Calculated properties

[HSE06 hybrid DFT] Sc2Co3Ga (P63/mmc), (10-10) surface, 12.9 Å film: electronic DOS in a window of about ±0.2 eV centered on the Fermi energy = 0.383 states/eV per atom, spin polarisation of the electronic states near the Fermi level = -29.22 %, maximum site-projected spin moment = 1.986 μB
[BEEF-vdW] LaIrIn2 (Cmcm): electronic DOS in a window of about ±0.2 eV centered on the Fermi energy = 0.529 states/eV per atom
[WC] NiAl2 (Immm), (100) surface, 7.8 Å film: electronic DOS in a window of about ±0.2 eV centered on the Fermi energy = 0.320 states/eV per atom
[r2SCAN meta-GGA] Fe8Co2Si (001) surface (C2/m), 11.9 Å film: electronic DOS in a window of about ±0.2 eV centered on the Fermi energy = 0.608 states/eV per atom, spin polarisation of the electronic states near the Fermi level = -41.47 %, maximum site-projected spin moment = 3.139 μB
[r2SCAN meta-GGA] Ti5In (P-62m): electronic DOS in a window of about ±0.2 eV centered on the Fermi energy = 0.820 states/eV per atom
[r²SCAN+SOC] AuAl (P4/nmm): electronic DOS in a window of about ±0.2 eV centered on the Fermi energy = 0.264 states/eV per atom, ⟨v_F⟩ = 7.744 10⁵ m/s
[HSE06 hybrid DFT] Ca5Au4Ge (110) surface (P4/mmm), 7.5 Å film: electronic DOS in a window of about ±0.2 eV centered on the Fermi energy = 0.429 states/eV per atom
[HSEsol] LaAg2Si2 (100) surface (I4/mmm), 6.4 Å film (remark: doubtful): electronic DOS in a window of about ±0.2 eV centered on the Fermi energy = 0.335 states/eV per atom